Computed values

We ran r2SCAN+rVV10 on MgAg2I4 in I-4 and found that its formation enthalpy is -0.64 eV/atom.

We ran r2SCAN+rVV10 on ordered Rb0.5K0.5Ti2W5Bi in P4/nmm and found that its formation enthalpy is -0.12 eV/atom.

When Hf3N4 in Imma is calculated with DFT-PBEsol, the ρ is 10.75 g/cm^3 and the E_compound − E_competing phases is 40 meV/atom. Experimentally, Hf3N4 (cubic (c-Hf3N4), I-43d) has a density of 13.06 g/cm³.

When Ca3Cu12SnO16 in C2/m is calculated with DFT-HSE06, the ρ is 6.01 g/cm^3 and the E_compound − E_competing phases is 113 meV/atom.

When TlOCN in Ima2 is calculated with DFT-r2SCAN, the atomic volume is 17.7 Å^3/atom.

When Zr2Y3RbO9 in P21/m is calculated with DFT-PBEsol, the theoretical lowest direct bandgap is 3.37 eV.

We ran DFT-r2SCAN on W2Co2Rb4N7 in P-1 and found that its rigidity modulus is 16 GPa and its tensile modulus is 42 GPa.

When HgGaO2 in P-1 is calculated with DFT-r2SCAN, the rigidity modulus is 40 GPa and the tensile modulus is 103 GPa.

We ran r2SCAN+rVV10 on ordered Ba0.25Sr0.75O(100) in Pm-3m and found that its surface formation energy is 0.62 J m-2.

When BiLa2LiO6 in P21/c is calculated with DFT-r2SCAN, the ρ is 7.14 g/cm^3 and the atomisation energy per atom is 5.45 eV/atom.

When NbTi3LaN5 in Pmmn is calculated with DFT-r2SCAN, the rigidity modulus is 120 GPa and the tensile modulus is 308 GPa.

We ran r2SCAN+D4 on Bi2Ge3Se6 in C2/m (metal: Li, role: anode) and found that its mean discharge potential against lithium with a lower cut-off of 0.05 V is 1.10 V, its specific capacity for lithium down to 0.05 V is 706 mAh/g and its volume expansion on discharge to 0.05 V vs. Li metal is 138 %.

We ran DFT-HSE06 on In2Se5 in P212121 and found that its theoretical VBM–CBM gap is 1.91 eV.

When NaH in Fm-3m is calculated with r2SCAN+rVV10, the highest hole effective mass in any crystal direction is 1.56 m₀ and the energy separation between the VBM and the opposite-spin valence band edge is 0.00 eV.

When Mg3KSbTe2 in P63mc is calculated with DFT-r2SCAN, the theoretical lowest direct bandgap is 1.56 eV.

When ThY3Ge3 in R3c is calculated with DFT-r2SCAN, the mean formation energy of a set of vacancies is 1.77 eV.